DFT results

* orthorhombic SiGe (space group Amm2), Ga atom occupying a Si lattice site (GaSi) (next to 4 Ge), biaxially strained by -1.2% in the (100) plane ({110} in cubic notation), substituted fraction 1/16: rev-vdW-DF2 (remark: doubtful: it includes the strain energy of another functional's geometry) substitution energy 0.25 eV
* GeSb2Se2Te2, As atom occupying a Te lattice site (AsTe) (site 1 of 2) in a sheet, sublattice concentration 1/8: rVV10 substitution energy 0.55 eV
* SnGe3 (space group R3m), Si substituting for Ge (next to 4 Ge), under +0.5% of biaxial strain in the (0001) plane ({111} on the underlying cubic axes), 1 in 21: PET-OMat-S (machine-learned potential) substitution energy 0.14 eV
* orthorhombic Sn2S3Se (space group Imm2), Te atom occupying a Se lattice site (TeSe), sublattice concentration 1/4: PBE substitution energy 0.56 eV
* Ba2TiRuO6 (space group P4/mmm), Nb substituting for Ti, 1 in 4: SevenNet-0 (machine-learned potential) substitution energy 0.67 eV
* rhombohedral ZnGaInO4 (space group R3m), F atom occupying an O lattice site (FO) (next to 1 Ga and 3 Zn), sublattice concentration 1/16: PBE substitution energy -0.18 eV
* monoclinic Al4Ga2PAs5 (space group Cm), Sn atom occupying an As lattice site (SnAs) (site 1 of 5), sublattice concentration 1/15: PBE+D3(BJ) (remark: doubtful: it includes the strain energy of another functional's geometry) substitution energy 2.25 eV
* monoclinic In4P3As (space group Pm), Ge atom occupying a P lattice site (GeP) (site 3 of 3), sublattice concentration 1/12: rSCAN (remark: doubtful: it includes the strain energy of another functional's geometry) substitution energy 1.65 eV
* trigonal GeSi11 (space group P3m1), As atom occupying a Si lattice site (AsSi) (site 3 of 11), sublattice concentration 1/33: PBE (remark: doubtful: it includes the strain energy of another functional's geometry) substitution energy 0.53 eV
* trigonal BiSbTe2 (space group P3m1), Se atom occupying a Sb lattice site (SeSb) (site 1 of 3), sublattice concentration 1/9: PET-OMAD-S+D3(BJ) (machine-learned potential) substitution energy -0.33 eV
* MgCdSn2O6 (space group R3), Ga substituting for Sn (site 1 of 2), 1 in 8: PBEsol substitution energy 1.64 eV
* baddeleyite-type TaNO, Ge atom occupying a N lattice site (GeN), sublattice concentration 1/8: PET-OMat-S+D3(BJ) (machine-learned potential) substitution energy 7.13 eV
* Ag (space group Fm-3m), Cd substituting for Ag, 1 in 27: MACE-MPA-0 (machine-learned potential) substitution energy -0.21 eV
* ZnSiSb2 (space group R3m), Ga substituting for Zn, 1 in 7: PET-OMat-S (machine-learned potential) (remark: doubtful: it includes the strain energy of another functional's geometry) substitution energy -0.15 eV
* monoclinic TaGdO4 (space group P2/c), Zr atom occupying a Ta lattice site (ZrTa), sublattice concentration 1/4: PBEsol substitution energy 1.19 eV
* tetragonal ZnNaAs (space group P4/nmm), Cu atom occupying a Zn lattice site (CuZn), sublattice concentration 1/8: PBEsol substitution energy 0.33 eV